## a-La2Si2O7, reaction Si-O + HF → Si-F + H-O of one molecule with one Si-O bond, arithmetic mean across 2 typical bonds
rev-vdW-DF2 on r²SCAN+rVV10 geometries results
remark: barely checked against measurements; a learned potential made the glass; probably about 0.2 eV too low, to judge by coupled cluster on molecules; the search is unsure in glasses with a metal; many such bonds gave no path; the molecule may have easier ways to react; at some sites the attacked bond doesn't fully break
E(TS) − E(free molecule) − E(empty glass): 0.70 eV

## the gas-phase protolysis NbCl5 + CH3SH → Nb(CH3S)Cl4 + HCl
PBE0-D3(BJ)//ωB97X-D3(BJ) results
remark: the same calculation in ωB97M-V missed its lab check on transition metals' reaction enthalpies
heat of reaction ΔH at 298 K: 6.4 kJ/mol